- (0001) surface of β-Si$_{3}$N$_{4}$ with NH$_{2}$ and NH coverages of 6.0 and 6.0 nm⁻², surface N atom (bonded to 2 Si, and to Al of the adsorbate; 1.5 Å below the adsorbate-free surface's top heavy atom) beside the adsorbed product of the step N-AlMeCl* + NH3 → N-AlCl(NH2)* + CH4 (earlier: AlMe2Cl monomer binds at N-H and loses Me as CH4), coverage 0.67 per nm²: r2SCAN on r2SCAN+rVV10 geometries (remark: the product may have lower forms) ground-state partial charge on N from Bader analysis -2.32 e, final-state Bader charge of N, including the core-hole charge -1.72 e
- α-quartz SiO$_{2}$(0001) with a geminal silanol surface concentration of 9.7 × 10¹⁴ cm⁻², N atom (in C8H26N4Sn; bonded to 2 C and Sn; one of 2 alike) of reacted Sn(NMe2)4 (turned into C8H26N4Sn (with H2 from the slab, on O)), coverage 0.70 per nm²: r2SCAN on r2SCAN+rVV10 geometries (remark: other products may be lower) ground-state partial charge on N from Bader analysis -1.34 e, final-state Bader charge of N, including the core-hole charge -1.21 e, number of electrons gained by the adsorbate on core-hole formation from Bader analysis, which overestimates the charge transfer 0.11, peak-to-peak variation of the initial-state nitrogen 1s shift among like atoms 0.11 eV
- bare AlN(10-10), surface N atom (bonded to 4 Al; 0.1 Å below the adsorbate-free surface's top heavy atom) beside reacted SF6 (split into F3S (on N) and 3 × F (on Al)), coverage 1.08 per nm²: r2SCAN on r2SCAN+rVV10 geometries (remark: other products may be lower) ground-state partial charge on N from Bader analysis -2.39 e, final-state Bader charge of N, including the core-hole charge -1.75 e